Computed values

At the SCAN level, ordered Zr0.5Ti0.5Si (Pmm2) (pressurized to 3 GPa) shows a near-Fermi-level density of states (DOS, window half-width ≈ 0.4 eV) of 0.499 states/eV per atom.
At the MVS level, Cr2IrPO8 (Cmmm) (remark: doubtful) shows a near-Fermi-level density of states (DOS, window half-width ≈ 0.4 eV) of 0.231 states/eV per atom, a near-EF spin polarization of 93.03 % and a largest local magnetic moment (spin contribution) of 2.630 μB.
According to r2SCAN+SOC, TaMoS4 (Pmmn) has a near-Fermi-level density of states (DOS, window half-width ≈ 0.4 eV) of 0.423 states/eV per atom.
According to DFT-PBEsol, Fe2BC (P-6m2) (lattice fixed to that of Ru2BC) has a near-Fermi-level density of states (DOS, window half-width ≈ 0.4 eV) of 0.768 states/eV per atom, a near-EF spin polarization of -1.03 % and a largest local magnetic moment (spin contribution) of 0.655 μB.
At the DFT-PBEsol level, Fe5Ni6Ge (C2/m) shows a near-Fermi-level density of states (DOS, window half-width ≈ 0.4 eV) of 0.836 states/eV per atom, a near-EF spin polarization of -32.44 % and a largest local magnetic moment (spin contribution) of 2.469 μB.
According to DFT (r2SCAN), SnCu3CdMg (P63mc) (lattice fixed to that of MgCdCu3Ga) has a near-Fermi-level density of states (DOS, window half-width ≈ 0.4 eV) of 0.228 states/eV per atom.
At the r2SCAN+D3(BJ) level, TaNb2MoS8 (P-6m2) (+4.5% uniaxial strain along [1-100], other dimensions held) shows a near-Fermi-level density of states (DOS, window half-width ≈ 0.4 eV) of 0.518 states/eV per atom, a strain energy of 21.65 meV per atom and an axial stress under uniaxial loading (tensile positive) of 7.991 GPa.
According to HSE06+D3(BJ), ordered TiS1.25Te0.75 (P3m1) has a near-Fermi-level density of states (DOS, window half-width ≈ 0.4 eV) of 0.294 states/eV per atom.
According to rMS-RPBEl, PdCrO4 (Cmmm) (spins parallel) has a near-Fermi-level density of states (DOS, window half-width ≈ 0.4 eV) of 0.333 states/eV per atom, a near-EF spin polarization of 63.79 % and a largest local magnetic moment (spin contribution) of 1.913 μB.
At the vdW-DF level, ordered Hf1.5Zr0.5C (Pm) shows a near-Fermi-level density of states (DOS, window half-width ≈ 0.4 eV) of 0.552 states/eV per atom.
At the DFT-PBEsol level, Cu11Co (C2/m) shows a near-Fermi-level density of states (DOS, window half-width ≈ 0.4 eV) of 0.519 states/eV per atom, a near-EF spin polarization of -35.98 %, an arithmetic mean of the Voigt and Reuss shear moduli of 62.08 GPa, a Young's modulus (Voigt–Reuss–Hill average) of 166.2 GPa, a largest local magnetic moment (spin contribution) of 1.249 μB and a Voigt-Reuss-Hill Poisson ratio ν_VRH of 0.339.
At the DFT-PBEsol level, Nb2TaCr2N5 (P1) shows a near-Fermi-level density of states (DOS, window half-width ≈ 0.4 eV) of 0.467 states/eV per atom, a near-EF spin polarization of 3.48 % and a largest local magnetic moment (spin contribution) of 2.058 μB.
According to vdW-DF-cx+SOC, Pt5Pd4Fe4 (I4/m) has a near-Fermi-level density of states (DOS, window half-width ≈ 0.4 eV) of 0.922 states/eV per atom, a largest local magnetic moment (spin contribution) of 3.016 μB and a maximum absolute local orbital moment of 0.064 μB.
According to vdW-DF-C09, ordered VS0.5Se1.5 (Pmm2) has a near-Fermi-level density of states (DOS, window half-width ≈ 0.4 eV) of 0.437 states/eV per atom, a near-EF spin polarization of -26.43 % and a largest local magnetic moment (spin contribution) of 0.978 μB.
According to DFT (r2SCAN), AlIn6P3As4 (R3m) (pressurized to 3 GPa) has a near-Fermi-level density of states (DOS, window half-width ≈ 0.4 eV) of 0.387 states/eV per atom.
At the DFT (LDA) level, neptunium disilicide (NpSi2) (C2/c) (biaxially strained by +3% in the (001) plane) shows a near-Fermi-level density of states (DOS, window half-width ≈ 0.4 eV) of 2.007 states/eV per atom.
At the HLE17 level, NpNi2Pb2 (I4/mmm) shows a near-Fermi-level density of states (DOS, window half-width ≈ 0.4 eV) of 1.063 states/eV per atom and a largest local magnetic moment (spin contribution) of 4.539 μB.
According to DFT-PBEsol, DyPo (R-3m) (biaxially strained by +2.4% in the (11-20) plane) has a near-Fermi-level density of states (DOS, window half-width ≈ 0.4 eV) of 2.542 states/eV per atom, a largest local magnetic moment (spin contribution) of 4.428 μB, a strain energy of 8.892 meV per atom and a mean in-plane stress (negative in compression) of 1.807 GPa.
According to HSE12s, Au7Ru (I4/mmm) has a near-Fermi-level density of states (DOS, window half-width ≈ 0.4 eV) of 0.391 states/eV per atom and a largest local magnetic moment (spin contribution) of 2.228 μB.
According to DFT-PBEsol, Ti3MoPd2 (P-3m1) has a near-Fermi-level density of states (DOS, window half-width ≈ 0.4 eV) of 0.993 states/eV per atom.
According to optB86b-vdW, Bi2SbTe4 (Imma) has a near-Fermi-level density of states (DOS, window half-width ≈ 0.4 eV) of 0.385 states/eV per atom.
According to DFT (r2SCAN), Au9NiAg2 (C2/m) has a near-Fermi-level density of states (DOS, window half-width ≈ 0.4 eV) of 0.392 states/eV per atom.
According to rMS-RPBEl, Ti2SiMoC4 (P3m1) (under biaxial strain of -3% in the (0001) plane, other dimensions fixed) has a near-Fermi-level density of states (DOS, window half-width ≈ 0.4 eV) of 0.342 states/eV per atom.
According to DFT-PBEsol, Fe4CaSb12 (Im-3) (alternating spin-up and spin-down (110) planes) has a near-Fermi-level density of states (DOS, window half-width ≈ 0.4 eV) of 0.872 states/eV per atom, a largest local magnetic moment (spin contribution) of 0.448 μB and an energy relative to the ferromagnetically initialized state of 18.73 meV per Fe atom.